rev-vdW-DF2 gives CH3CH(CH3)OH adsorbed on Rh(111) precovered with 6.0 Cl per nm² (1.01 nm² cell) a q_ads (Bader) of 0.09 e, a change in work function due to adsorption of -0.65 eV and a top harmonic vibrational frequency of the adsorbed species of 3531 cm^-1.

r2SCAN+rVV10 gives Ge(100)-(2×1) with one OH and one H on each dimer (OH all on the same side of the row) and adsorbed NF3 (undissociated, 0.78 molecules/nm²) (remark: at best metastable, as a reacted form is lower in r2SCAN+rVV10) an adsorbate net charge from Bader analysis of -0.03 e and an E_vac(after adsorption) − E_vac(before adsorption) of -0.01 eV.

rev-vdW-DF2 gives O3/Ru(10-15) with 1.8 EtCp nm⁻² preadsorbed (periodic surface cell of 1.69 square nanometres) (remark: includes a transfer of charge that depends on the cell, and is probably overstated; an adsorbed state may be short-lived; only a state on top of the layer, and a chemisorbed one may have been missed; it may split as it lands) a q_ads (Bader) of -0.59 e, a change in work function due to adsorption of 0.82 eV and a top harmonic vibrational frequency of the adsorbed species of 1036 cm^-1.

r2SCAN+rVV10 gives C2H6 on anatase TiO2(101) after fluorination to 5.2 terminal and 5.2 bridging F per nm² (undissociated, 0.86 molecules/nm²) an adsorbate net charge from Bader analysis of 0.02 e and an E_vac(after adsorption) − E_vac(before adsorption) of -0.06 eV.

rev-vdW-DF2 predicts that Mo(N(CH3)2)4 adsorbed on Mo(321) precovered with 5.4 CH3 per nm² (periodic surface cell of 1.67 square nanometres) (remark: the layer rearranges into a higher form than its reference, and a lower one may exist; the search may have missed a lower arrangement of the layer) has a q_ads (Bader) of -0.77 e, a change in work function due to adsorption of -0.31 eV and a top harmonic vibrational frequency of the adsorbed species of 3116 cm^-1.

r2SCAN+rVV10 gives SiMe3(NMe2) adsorbed on AlN(10-10), with one F on each top Al and one H on each top N (undissociated, 1.08 molecules/nm²) an adsorbate net charge from Bader analysis of 0.04 e and an E_vac(after adsorption) − E_vac(before adsorption) of -0.29 eV.

rev-vdW-DF2 gives SiH3Cl adsorbed on Si-terminated IrSi(011) (axes b < a < c) precovered with 19.1 Ir per nm² (1.57 nm² cell) (remark: it may split as it lands) a q_ads (Bader) of 0.10 e, a change in work function due to adsorption of -0.57 eV and a top harmonic vibrational frequency of the adsorbed species of 2200 cm^-1.

r2SCAN+rVV10 gives ruthenocene adsorbed on clean GaSb(110) (undissociated, 0.63 molecules/nm²) an adsorbate net charge from Bader analysis of -0.01 e and an E_vac(after adsorption) − E_vac(before adsorption) of -0.49 eV.

rev-vdW-DF2 predicts that Ir(C2H4)2(acac) adsorbed on Ir(111) precovered with 5.0 C2H5 per nm² (1.61 nm² cell, acac: acetylacetonate) has a q_ads (Bader) of 0.08 e, a change in work function due to adsorption of -0.10 eV and a top harmonic vibrational frequency of the adsorbed species of 3106 cm^-1.

rev-vdW-DF2 gives Ni(CH3NC(CH3)NCH2)(Me-amd) adsorbed on Ni(111) (Me-amd: N,N'-dimethylacetamidinate) a q_ads (Bader) of -0.61 e, a change in work function due to adsorption of one adsorbate per 1.32 nm² of -1.55 eV and a top harmonic vibrational frequency of the adsorbed species of 3037 cm^-1.

r2SCAN+rVV10 predicts that AlEt3 adsorbed on chlorinated monoclinic HfO2(-111), with 2.3 terminal Cl and 6.9 bridging Cl per nm² (coverage 0.76 per nm², intact) has an adsorbate net charge from Bader analysis of 0.02 e and an E_vac(after adsorption) − E_vac(before adsorption) of 0.34 eV.

rev-vdW-DF2 predicts that Si2Cl6 adsorbed on the mixed nickel/silicon-terminated (111) face of NiSi already covered with 1.7 CH2CHCH2 species per square nanometer (periodic surface cell of 1.16 square nanometres) has a q_ads (Bader) of -0.06 e, a change in work function due to adsorption of -0.02 eV and a top harmonic vibrational frequency of the adsorbed species of 583 cm^-1.

rev-vdW-DF2 predicts that a MoI surface species on tetragonal MoSi2(110) with Mo and Si in the outermost layer has a q_ads (Bader) of -0.37 e, a change in work function due to adsorption of one adsorbate per 1.25 nm² of 0.01 eV and a top harmonic vibrational frequency of the adsorbed species of 236 cm^-1.

rev-vdW-DF2 predicts that AlH(CH3O) adsorbed on the ZrAl3(110) surface, D0₂₃ structure, Al-terminated has a q_ads (Bader) of -0.53 e, a change in work function due to adsorption of one adsorbate per 1.47 nm² of -0.13 eV and a top harmonic vibrational frequency of the adsorbed species of 3023 cm^-1.

rev-vdW-DF2 predicts that Hf(cyclo[CCHCHCHCH])(NH) adsorbed on Hf/N-terminated HfN(100) has a q_ads (Bader) of -0.84 e, a change in work function due to adsorption of one adsorbate per 1.03 nm² of 0.70 eV and a top harmonic vibrational frequency of the adsorbed species of 3442 cm^-1.

rev-vdW-DF2 predicts that NH2 on a ScSi(010) surface terminated by both Sc and Si atoms (indexed with c < a < b) has a q_ads (Bader) of -0.71 e, a change in work function due to adsorption of one adsorbate per 1.16 nm² of -0.01 eV and a top harmonic vibrational frequency of the adsorbed species of 3400 cm^-1.

rev-vdW-DF2 gives CHC adsorbed on Ru/Si-terminated CsCl-type RuSi(110) precovered with 9.3 SiCl per nm² (0.97 nm² cell) (remark: the surface itself rearranges; the layer rearranges into a lower form than its reference) a q_ads (Bader) of -1.80 e, a change in work function due to adsorption of -0.13 eV and a top harmonic vibrational frequency of the adsorbed species of 3045 cm^-1.

r2SCAN+rVV10 gives OH adsorbed on hydroxylated tetragonal SrTiO3(001), SrO-ended, with 3.3 OH that bridge two Sr and 3.3 lattice OH per nm² (undissociated, 0.83 molecules/nm²) (remark: the real surface's reconstruction is left out; the surface is metastable, as it has a lower form) an adsorbate net charge from Bader analysis of -0.46 e, an E_vac(after adsorption) − E_vac(before adsorption) of 0.31 eV and a magnitude of the net Hirshfeld spin moment on the adsorbate of 0.47 μ_B.

rev-vdW-DF2 predicts that Si2H6 adsorbed on Co/Si-terminated CoSi(100) precovered with 0.6 iPr-dad per nm² (1.56 nm² cell, iPr-dad: 1,4-diisopropyl-1,4-diazabutadiene) (remark: it may split as it lands) has a q_ads (Bader) of -0.13 e, a change in work function due to adsorption of 0.30 eV and a top harmonic vibrational frequency of the adsorbed species of 2057 cm^-1.

rev-vdW-DF2 predicts that Cu(cyclo[CCH2CH2CHCHCH2CH2CH]) adsorbed on Al/Cu-terminated θ-CuAl2(101) has a q_ads (Bader) of -1.17 e, a change in work function due to adsorption of one adsorbate per 1.41 nm² of -0.66 eV and a top harmonic vibrational frequency of the adsorbed species of 3039 cm^-1.

rev-vdW-DF2 gives an atom of carbon bound to the silicon-terminated (10-12) face of TaSi2 already covered with 5.9 oxygen atoms per square nanometer (periodic surface cell of 1.53 square nanometres) (remark: the surface itself rearranges) a q_ads (Bader) of -2.40 e, a change in work function due to adsorption of 0.06 eV and a top harmonic vibrational frequency of the adsorbed species of 756 cm^-1.

r2SCAN+rVV10 predicts that XeF2 adsorbed on α-cristobalite SiO2(101) with 4.9 F per nm² (coverage 0.61 per nm², intact) has an adsorbate net charge from Bader analysis of 0.01 e and an E_vac(after adsorption) − E_vac(before adsorption) of -0.08 eV.

r2SCAN+rVV10 predicts that GeH4 adsorbed on a free monolayer of h-BN (coverage 0.74 per nm², intact) has an adsorbate net charge from Bader analysis of 0.00 e and an E_vac(after adsorption) − E_vac(before adsorption) of 0.02 eV.

rev-vdW-DF2 gives Ru(Me-amd)2(CO) adsorbed on Al/Ru-terminated RuAl(110) (Me-amd: N,N'-dimethylacetamidinate) a q_ads (Bader) of -1.81 e, a change in work function due to adsorption of one adsorbate per 1.77 nm² of -0.83 eV and a top harmonic vibrational frequency of the adsorbed species of 3082 cm^-1.

rev-vdW-DF2 predicts that SiF3 adsorbate on the Si-terminated (021) surface of ZrSi2 (axis setting c < a < b) has a q_ads (Bader) of -0.53 e, a change in work function due to adsorption of one adsorbate per 0.92 nm² of 0.25 eV and a top harmonic vibrational frequency of the adsorbed species of 908 cm^-1.

r2SCAN+rVV10 predicts that MoCl5 on 4H-SiC(0001) terminated by one H atom per surface Si atom (undissociated, 1.02 molecules/nm²) (remark: the gap nearly closes, so it's sensitive to the cell and method) has an adsorbate net charge from Bader analysis of -0.03 e, an E_vac(after adsorption) − E_vac(before adsorption) of -0.10 eV and a magnitude of the net Hirshfeld spin moment on the adsorbate of 1.00 μ_B.

rev-vdW-DF2 predicts that WBr5 adsorbed on (112)-oriented, Si-terminated tetragonal WSi2 after prior adsorption of 7.2 H atoms/nm² (periodic surface cell of 1.24 square nanometres) (remark: the layer rearranges into a higher form than its reference, and a lower one may exist) has a q_ads (Bader) of -0.89 e, a change in work function due to adsorption of 0.78 eV and a top harmonic vibrational frequency of the adsorbed species of 222 cm^-1.

rev-vdW-DF2 predicts that the MoCl5 adsorbate on the Si termination of Mo3Si(110) with an existing CH3 adlayer (5.9 CH3 nm⁻²) (periodic surface cell of 1.35 square nanometres) (remark: the layer rearranges into a higher form than its reference, and a lower one may exist) has a q_ads (Bader) of -1.42 e, a change in work function due to adsorption of 0.91 eV and a top harmonic vibrational frequency of the adsorbed species of 361 cm^-1.

r2SCAN+rVV10 predicts that WCl5 adsorbed on Si0.5Ge0.5(100) with OH on the Si and H on the Ge of each dimer, on alternate sides of the row (undissociated, 0.82 molecules/nm²) (remark: the gap nearly closes, so it's sensitive to the cell and method; one random arrangement of the alloy) has an adsorbate net charge from Bader analysis of -0.18 e, an E_vac(after adsorption) − E_vac(before adsorption) of 0.81 eV and a magnitude of the net Hirshfeld spin moment on the adsorbate of 1.00 μ_B.

rev-vdW-DF2 predicts that SiH2Cl adsorbed on Si-terminated MnP-type RhSi(011) (axes b < a < c) precovered with 4.4 PF3 per nm² (1.58 nm² cell) has a q_ads (Bader) of 0.11 e, a change in work function due to adsorption of -0.08 eV and a top harmonic vibrational frequency of the adsorbed species of 2211 cm^-1.

rev-vdW-DF2 predicts that the Ta(CH3)3Cl2 adsorbate on the Al termination of Al3Ta(110) with an existing C2H5 adlayer (5.0 C2H5 nm⁻²) (periodic surface cell of 1.4 square nanometres) has a q_ads (Bader) of 0.00 e, a change in work function due to adsorption of 0.01 eV and a top harmonic vibrational frequency of the adsorbed species of 3036 cm^-1.

rev-vdW-DF2 predicts that CH3CH2CH2CH2 adsorbed on the Al/Cu-terminated (001) surface of η2-CuAl, indexed with b < c < a has a q_ads (Bader) of -0.74 e, a change in work function due to adsorption of one adsorbate per 1.23 nm² of -0.04 eV and a top harmonic vibrational frequency of the adsorbed species of 3007 cm^-1.